Calculated properties

## D022 TaGa₃
PBEsol results
resistivity of a square wire of width 8 nm at 300 K: 59.6 uOhm cm

## Y₂IrH₂ (space group I4/mmm, tetragonal)
PBEsol results
resistivity of a square wire of width 8 nm at 300 K: 13.2 uOhm cm

## MgZn2-type ScTc₂
PBEsol results
resistivity of a square wire of width 8 nm at 300 K: 74.7 uOhm cm

## RhPdH₄ (space group P4/mmm, tetragonal)
PBEsol results
resistivity of a square wire of width 8 nm at 300 K: 35.1 uOhm cm

## LuGaC (space group Cmcm, orthorhombic)
PBEsol results
resistivity of a square wire of width 8 nm at 300 K: 38.6 uOhm cm

## Mg₂PdPt (space group I4/mmm, tetragonal)
PBEsol results
resistivity of a square wire of width 8 nm at 300 K: 11.1 uOhm cm

## ε-NiIn (space group P6/mmm)
PBEsol results
resistivity of a square wire of width 8 nm at 300 K: 8.5 uOhm cm

## HfZrAu (space group I4mm, tetragonal)
PBEsol results
resistivity of a square wire of width 8 nm at 300 K: 50.5 uOhm cm

## LiAu₂Al₂ (space group P3̄m1, trigonal)
PBEsol results
resistivity of a square wire of width 8 nm at 300 K: 19.7 uOhm cm

## Hf₂TcAl (space group Fm3̄m, cubic)
PBEsol results
resistivity of a square wire of width 8 nm at 300 K: 65.7 uOhm cm

## Pt₂CdZn (space group P4/mmm, tetragonal)
PBEsol results
resistivity of a square wire of width 8 nm at 300 K: 13.7 uOhm cm

## B32 LiAl
PBEsol results
resistivity of a square wire of width 8 nm at 300 K: 82.9 uOhm cm